Computed values

GGA-PBEsol run on CoNiCuAl3 [Amm2], +3% shear strain between [100] and [001] finished: density of states within about 0.2 eV of the Fermi energy = 0.439 states/eV per atom, elastic strain energy = 4.097 meV/atom, τ = 3.710 GPa
PET-OMAD-S (machine-learned potential) run on LiCdSn [P63/mmc] finished: bulk modulus K = 52 GPa